Simulation summary

Task: estimate the transition-state theory on optB88-vdW//r2SCAN+rVV10 (no better than guessing on published processes) result for the initial uptake of tricarbonyl(trimethylenemethane)ruthenium after the inhibitor butanal (100 Pa; a full layer wherever it stays) on bare W(110) versus amorphous SiO2 with 4.1 OH per nm² (precursor at 10 Pa) (remark: r2SCAN+rVV10 missed its lab check on sticking probabilities; first steps on ideal surfaces, not a film's selectivity; one patch of a glass that a learned potential made; the limits are for a further step that takes 1 s or no time; the reference surface relaxed to a lower form; the slab has a lower form; this approach missed its lab check on selectivity; uptake on W(110) is rough).
Answer: lower limit of log10 of the uptake rate on W(110) over that on SiO2 (250 °C) -13.2, lower limit of log10 of the uptake rate on W(110) over that on SiO2 (350 °C) -13.5, upper limit of log10 of the uptake rate on W(110) over that on SiO2 (250 °C) -7.8 and upper limit of log10 of the uptake rate on W(110) over that on SiO2 (350 °C) -4.8